First-principles data

r²SCAN+rVV10 run on ArFe2F6 (Fd-3m, cubic) finished: theoretical E_g (direct) = 2.38 eV
r2SCAN run on Mn3InB (Pm-3m, cubic) finished: E_form = -0.15 eV per atom
r2SCAN run on Na2MnCl4 (Pbam) finished: net spin moment = 0.00 μB/atom
r2SCAN run on Cs3MgF5 (P6_3/mcm, hexagonal), no spin finished: theoretical E_g (direct) = 4.92 eV
r²SCAN+U+rVV10 run on K3Na2Mn5O10 (Pmmn) finished: net spin moment = 0.00 μB/atom
r²SCAN+rVV10 run on FeRhO3 (R-3, rhombohedral) finished: conduction-band-edge exchange splitting ΔE_ex = 0.00 eV
r2SCAN run on AgAuF5 (Imma, orthorhombic) finished: density = 5.05 g cm⁻³, energy relative to competing phases = 34 meV/atom, cohesive energy = 2.75 eV per atom
HSE06 run on KSi2N3 (Imm2, orthorhombic) finished: theoretical bandgap = 4.21 eV
PBE run on hexagonal Laves phase ScRu2 finished: density = 8.34 g cm⁻³, cohesive energy = 6.25 eV per atom, D(E_F) = 1.13 per eV per atom
PBE run on MoSi2 (F222, orthorhombic) finished: E_form = -0.47 eV per atom [experiment: MoSi2 (tetragonal, I4/mmm): formation enthalpy = -131.8 kJ/mol (298 K)]
GW (G0W0@r²SCAN) run on NaBePO4 (I-4, tetragonal) finished: theoretical bandgap = 9.78 eV
r2SCAN run on Lu3Ga4Al5 (P4/mmm) finished: theoretical bandgap = 0.00 eV
r²SCAN+U run on Rb7Fe2F11 (I4/mmm, tetragonal) finished: maximum on-site magnetic moment = 3.45 Bohr magnetons, magnetization = 0.00 T, ferromagnetic stabilization energy relative to the lowest competing magnetic order = -28 meV per magnetic atom
HSE06 run on Mo2TcO8 (C2/m, monoclinic) finished: theoretical E_g (direct) = 2.59 eV
PBE+U run on rock-salt CoO (Fm-3m) finished: E_form = -1.18 eV per atom [experiment: formation enthalpy = -239.3 kJ/mol, or -1.24 eV/atom (cubic, 298 K)]
r2SCAN run on CaPtGe3 (I4mm, tetragonal) finished: E_form = -0.59 eV per atom
PBE run on Na2MnVO4 (Pc, monoclinic) finished: density = 3.13 g cm⁻³, energy relative to competing phases = 98 meV/atom, cohesive energy = 4.89 eV per atom, D(E_F) = 0.35 per eV per atom
r²SCAN+rVV10 run on Fe3Te (P4/nmm) finished: V/N = 17.8 A^3/atom
r2SCAN run on Hf2BeAl3 (P6_3/mmc, hexagonal) finished: V/N = 16.1 A^3/atom
PBE run on EuNi5 (P6/mmm, hexagonal) finished: net spin moment = 0.75 μB/atom
r²SCAN+U run on GdFeF6 (R-3, rhombohedral) finished: density = 4.26 g cm⁻³, energy relative to competing phases = 74 meV/atom
PBE run on defect chalcopyrite Hg2GeSe4 (I-4) finished: E_form = -0.24 eV per atom
r2SCAN run on ZrReTc (R3m, rhombohedral) finished: E_form = -0.35 eV per atom
r2SCAN run on Sr4FeAlO8 (P4/mmm, tetragonal) finished: E_form = -2.74 eV per atom